* orthorhombic HfAu4 [Fmmm]: HSE06 electronic density of states near the Fermi level (within about 0.4 eV) 0.311 states/eV per atom
* hexagonal TaCrAlC [P-6m2], neutral Cr vacancy, 32-atom host supercell: r²SCAN electronic density of states near the Fermi level (within about 0.4 eV) 0.394 states/eV per atom, spin polarisation in the vicinity of the Fermi level 7.93 %, max. atomic spin moment ms 2.016 Bohr magnetons
* tetragonal Sr2Cu4Ga3Sn [P-4m2]: PBEsol+SOC electronic density of states near the Fermi level (within about 0.4 eV) 0.450 states/eV per atom
* tetragonal TaPt14Cu [P4/mmm]: r²SCAN+SOC electronic density of states near the Fermi level (within about 0.4 eV) 0.965 states/eV per atom